a-InGaZnO4 cooled at a rate of 3 × 10¹² K/s, Ga atom (bonded to 5 O; 3.41 Å from the defect) at interstitial H (charge -1; as H on metal; nearest metals Zn at 1.6 Å, Zn at 1.8 Å, Ga at 2.8 Å, Ga at 3.0 Å and In at 3.1 Å) | r²SCAN (remark: not checked against measurements; a learned potential made the glass; usually not the lowest form at this charge; without the cell's charged background, about 0.2 eV higher per unit of positive charge; with the core hole its sign may differ) | initial-state Ga 1s core-level shift (CLS) from the mean Ga binding energy in the defect-free film: 0.07 eV | initial-state Ga 1s core-level binding energy shift relative to the same atom in the defect-free structure: -0.01 eV